Calculated properties

KScIn2I5Cl (space group P1) by r2SCAN+SOC -> computed band gap 2.11 eV